Calculated properties

Q: What does a mean-field microkinetic model on optB88-vdW//rev-vdW-DF2 (worse than guessing on published processes) give for Mo thermal ALD on Mo(110) (precursor: Mo(allyl)Cp(CO)2, reactant: H2O) (doses: 10 Pa for 2 s then 100 Pa for 10 s, with 5 s purges) (remark: this model missed its lab check; the precursor already loosens a ligand as it lands; the model has no sink for the precursor's carbon, so any that stays limits growth; saturation is unsure, as dense layers rebuild the surface; self-limited growth, with solid MoC favoured)?
A: The net Mo growth per cycle (400 °C) is 0.64 atoms/nm².